Computed values

## CdZn3SO3 (Pm, no. 6)
PBEsol results
shortest distance from Cd to its first shell of neighbours: 2.175 Å
longest distance from Cd to its first shell of neighbours: 2.563 Å

## Cd4HfSnO8 (P2/m, no. 10)
r2SCAN results
shortest distance from Cd to its first shell of neighbours: 2.250 Å
longest distance from Cd to its first shell of neighbours: 2.586 Å

## ordered Cd0.25Zn0.75O (Pm, no. 6)
PBEsol results
shortest distance from Cd to its first shell of neighbours: 2.156 Å
longest distance from Cd to its first shell of neighbours: 2.204 Å

## Au3Cd2 (C2/m, no. 12)
PBEsol results
shortest distance from Cd to its first shell of neighbours: 2.877 Å
longest distance from Cd to its first shell of neighbours: 3.026 Å

## Cd3ZnSe2Te2 (Cm)
r2SCAN results
shortest distance from Cd to its first shell of neighbours: 2.663 Å
longest distance from Cd to its first shell of neighbours: 2.826 Å

## Mg2CdZn3O6 (Cm, no. 8)
PBEsol results
shortest distance from Cd to its first shell of neighbours: 2.143 Å
longest distance from Cd to its first shell of neighbours: 2.164 Å

## Y2CdZrO6 (P2_1/c, no. 14)
PBE results
shortest distance from Cd to its first shell of neighbours: 2.213 Å
longest distance from Cd to its first shell of neighbours: 2.218 Å

## BeCd4Se2Te3 (Cm, no. 8)
r2SCAN results
shortest distance from Cd to its first shell of neighbours: 2.664 Å
longest distance from Cd to its first shell of neighbours: 2.839 Å